Calculated properties

1. C-on-Si substitutional center near the interface of SiO2 with the polar basal planes of 4H-SiC, interface 2, 4H-SiC (000-1) (C face)/amorphous SiO2, d = 1.3 Å into the SiO2, site bonded to 4 O atoms: hybrid DFT (HSE06) (remark: one site in one model; includes a wider rearrangement of the stack; involves a charge that breaks a bond of the interface's own; this method missed its lab check) ε(0/-2) − E_VBM, 4H-SiC 2.52 eV, E_CBM − ε(0/-2) in 4H-SiC 0.61 eV, Fermi level above the amorphous SiO2 VBM at which charge states 0 and -2 have equal formation energy 4.82 eV, EC − Et (0/-2, a-SiO2) 2.65 eV